With r²SCAN with semicore states, we obtain for an O atom (bonded to 1 In, 1 Ga and 1 Zn at 1.81 to 2.08 Å) in low-density a-InGaZnO4 (ρ = 4.75 g/cm³) (defect-free, quenched sample 1) (remark: such values missed their lab check; a learned potential made the glass) a ¹⁷O quadrupolar coupling constant C_Q of -4.26 MHz.